First-principles data

formula; symmetry; case; functional; remark; result
InAlSbAs; P3m1; Zn substituting for In (next to 3 As and 1 Sb), 1 in 9; r2SCAN; doubtful; substitutional energy 0.02 eV
PdAuSn8; C222; (010) surface, 17.7 Å film; r2SCAN; doubtful: it includes the strain energy of another functional's geometry; surface energy per unit area 0.37 J/m²